Simulation summary

- Al₃GaN₃Sb, neutral V(Sb) in a sheet, 32-atom supercell: r2SCAN+D4 (remark: doubtful) work function 4.45 eV
- Zr₅NO₂, (110) film, thickness ≈ 10 Å, indices referred to the ordered cell: r2SCAN meta-GGA work function 3.11 eV
- ThCd2 (P6/mmm), (10-11) surface, 13.3 Å film: DFT (PBEsol) work function 3.70 eV
- NiRb₂S₂, (010) film, thickness ≈ 11 Å, indices referred to the ordered cell: DFT-LDA work function 3.52 eV
- Y2Rh2Zn (C2/c), (100) surface, 9.5 Å film: vdW-DF3-opt2 work function 3.53 eV
- (010) orthorhombic GaInAuCa surface (#36), thickness t = 15.8 Å: r2SCAN-L work function 3.09 eV
- ZrHfS₂Te₂, Sb(Te) in a sheet, doped with 12.5% antimony: HSE06 hybrid DFT (remark: doubtful) work function 5.45 eV
- (110) tetragonal RhIr₂ surface (#139), thickness t = 9.5 Å: DFT (PBEsol) work function 5.48 eV
- (010) monoclinic Zr₃HfS₆ surface (#12), thickness t = 21.3 Å: r2SCAN meta-GGA work function 3.98 eV
- monoclinic ReMo₂WSe₈ (#6), sheet, N = 2 layers: rev-vdW-DF2 work function 3.95 eV
- Y4N3 (R-3m), (11-20) surface, 3.5 Å film: r2SCAN+D3(BJ)-ATM work function 2.86 eV
- (001) tetragonal Sn₆InRh₄ surface (#121), thickness t = 14.5 Å: MS1 work function 4.62 eV
- (110) cubic thorium monoantimonide surface (#221), thickness t = 13.5 Å: HSE06 hybrid DFT work function 3.58 eV
- (11-20) rhombohedral Zn₂AgBa surface (#160), thickness t = 4.5 Å: r2SCAN meta-GGA work function 2.81 eV
- iron monostannide, (10-11) film, ≈8 Å thick, Sn → Pb substitution at the outermost Sn sites: r2SCAN meta-GGA (remark: doubtful) work function 4.13 eV
- (010) marcasite-type cobalt diselenide surface, thickness t = 17.2 Å: HSE06 hybrid DFT work function 5.29 eV
- (110) cubic PtIrSi surface (#216), thickness t = 11.9 Å: HISS+SOC work function 5.17 eV
- Fe5Co3PdNi (P4mm), (110) surface, 5.7 Å film: vdW-DF work function 4.54 eV
- (110) tetragonal Au₂IrMg₃ surface (#123), thickness t = 6.6 Å: r2SCAN+SOC work function 4.23 eV
- GaNi₂Hf₂, (101) film, ≈12-Å-thick layer with the outermost Ni substituted by Co, indices in the ordered crystal's lattice basis: r2SCAN meta-GGA work function 3.58 eV
- (010) orthorhombic MoW₃N₄ surface (#31), thickness t = 11.4 Å: DFT (PBEsol) work function 4.40 eV
- (100) tetragonal MoZrN surface (#129), thickness t = 4.8 Å: SCAN+rVV10 work function 3.58 eV
- (11-20) rhombohedral Ti₄C₃O surface (#166), thickness t = 4.6 Å: r2SCAN meta-GGA work function 3.71 eV
- TaIrZn2 (F-43m), (110) surface, 8.7 Å film: DFT (PBEsol) work function 4.69 eV